First-principles data

| formula | case | method | remark | energy above the polar Pca2_1 film [meV per formula unit] |
|---|---|---|---|---|
| monoclinic (P21/c) HfO2 with Sn on 6.25% of the cation sites | clamped to the polar phase's (001) plane at -2% biaxial strain, in its own lowest orientation, one quasi-random Hf30Sn2O64 cell | r2SCAN+rVV10 | not checked against measurements | -32.9 |
| yttrium-doped tetragonal HfO2 (space group P42/nmc) with Y on 6.25% of its cation sites and compensating vacancies on 1.56% of its O sites | clamped to the polar phase's (111) plane at 0% biaxial strain, in its own lowest orientation, one quasi-random Hf30Y2O63 cell | DFT (LDA) | the same calculation in r2SCAN+rVV10 missed its lab check | 28.4 |
| ZrO2 in the monoclinic P21/c phase | clamped to the polar phase's (101) plane at -3% biaxial strain, in its own lowest orientation | DFT-r2SCAN | not checked against measurements; the monoclinic phase is strongly distorted | -19.0 |
| Sr-substituted m-phase Hf0.5Zr0.5O2 (P21/c) with a Sr cation fraction of 3.12% and a compensating O-vacancy fraction of 1.56% | clamped to the polar phase's (111) plane at -1% biaxial strain, in its own lowest orientation, one quasi-random Zr16Hf15SrO63 cell | HSE06 on r2SCAN+rVV10 geometries | not checked against measurements; the monoclinic phase is strongly distorted | 9.6 |
| antipolar orthorhombic (Pbca) ZrO2 with La on 6.25% of the cation sites and compensating vacancies on 1.56% of the O sites | clamped to the polar phase's (001) plane at +2% biaxial strain, in its own lowest orientation, one quasi-random Zr30La2O63 cell | HSE06 on r2SCAN+rVV10 geometries | not checked against measurements | -3.5 |
| tetragonal (P42/nmc) ZrO2 with Sr on 6.25% of the cation sites and compensating vacancies on 3.12% of the O sites | clamped to the polar phase's (111) plane at -2% biaxial strain, in its own lowest orientation, one quasi-random Zr30Sr2O62 cell | DFT-r2SCAN | the same calculation in r2SCAN+rVV10 missed its lab check; the tetragonal cell has distorted in this method | -29.9 |